DFT results

We ran r²SCAN shifted to the HSE06 gap on SnLiNaO3 (C2/m, #12) and found that its photon energy at which the direct absorption coefficient reaches 1 μm⁻¹ is 5.01 eV, its calculated energy difference ΔE (absorption onset minus band gap) is 0.25 eV, its photon energy at which the direct absorption coefficient reaches 10 μm⁻¹ is 5.44 eV, its direct optical absorption coefficient α at λ = 589 nm is 0.00 per μm and its ideal solar cell efficiency η (thickness L = 0.5 μm, direct absorption) is 0.0 %.
When CaMn2(P2O7)2 (P1) is calculated with r²SCAN+U shifted to the HSE06 gap, the photon energy at which the direct absorption coefficient reaches 1 μm⁻¹ is 3.11 eV, the calculated energy difference ΔE (absorption onset minus band gap) is 0.21 eV, the photon energy at which the direct absorption coefficient reaches 10 μm⁻¹ is 3.69 eV, the direct optical absorption coefficient α at λ = 589 nm is 0.00 per μm and the ideal solar cell efficiency η (thickness L = 0.5 μm, direct absorption) is 3.1 %.
We ran r²SCAN+U shifted to the HSE06 gap on MnCoIO6 (P-31c, #163) and found that its photon energy at which the direct absorption coefficient reaches 1 μm⁻¹ is 3.56 eV, its calculated energy difference ΔE (absorption onset minus band gap) is 0.20 eV, its photon energy at which the direct absorption coefficient reaches 10 μm⁻¹ is 3.60 eV, its direct optical absorption coefficient α at λ = 589 nm is 0.00 per μm and its ideal solar cell efficiency η (thickness L = 0.5 μm, direct absorption) is 1.1 %.
When RuCsH2F8 (C2/m, #12) is calculated with r²SCAN shifted to the HSE06 gap, the photon energy at which the direct absorption coefficient reaches 1 μm⁻¹ is 3.90 eV, the calculated energy difference ΔE (absorption onset minus band gap) is 0.13 eV, the photon energy at which the direct absorption coefficient reaches 10 μm⁻¹ is 5.57 eV, the direct optical absorption coefficient α at λ = 589 nm is 0.00 per μm and the ideal solar cell efficiency η (thickness L = 0.5 μm, direct absorption) is 0.1 %.
When HfCeSr4O8 (P2/m, #10) is calculated with r²SCAN shifted to the HSE06 gap, the photon energy at which the direct absorption coefficient reaches 1 μm⁻¹ is 4.64 eV, the calculated energy difference ΔE (absorption onset minus band gap) is 0.29 eV, the photon energy at which the direct absorption coefficient reaches 10 μm⁻¹ is 5.21 eV, the direct optical absorption coefficient α at λ = 589 nm is 0.00 per μm and the ideal solar cell efficiency η (thickness L = 0.5 μm, direct absorption) is 0.0 %.
We ran r²SCAN+U+rVV10 shifted to the HSE06 gap on MnAl2I6Cl2 (C2/m) and found that its photon energy at which the direct absorption coefficient reaches 1 μm⁻¹ is 4.23 eV, its calculated energy difference ΔE (absorption onset minus band gap) is 0.33 eV, its photon energy at which the direct absorption coefficient reaches 10 μm⁻¹ is 4.74 eV, its direct optical absorption coefficient α at λ = 589 nm is 0.00 per μm and its ideal solar cell efficiency η (thickness L = 0.5 μm, direct absorption) is 0.0 %.
We ran r²SCAN shifted to the HSE06 gap on CuPO3 (C2/m) and found that its photon energy at which the direct absorption coefficient reaches 1 μm⁻¹ is 3.75 eV, its calculated energy difference ΔE (absorption onset minus band gap) is 0.67 eV, its photon energy at which the direct absorption coefficient reaches 10 μm⁻¹ is 4.49 eV, its direct optical absorption coefficient α at λ = 589 nm is 0.00 per μm and its ideal solar cell efficiency η (thickness L = 0.5 μm, direct absorption) is 0.6 %.
We ran r²SCAN+rVV10 shifted to the HSE06 gap on RbLiInBr3 (P21/m) and found that its photon energy at which the direct absorption coefficient reaches 1 μm⁻¹ is 4.01 eV, its calculated energy difference ΔE (absorption onset minus band gap) is 0.27 eV, its photon energy at which the direct absorption coefficient reaches 10 μm⁻¹ is 4.19 eV, its direct optical absorption coefficient α at λ = 589 nm is 0.00 per μm and its ideal solar cell efficiency η (thickness L = 0.5 μm, direct absorption) is 0.1 %.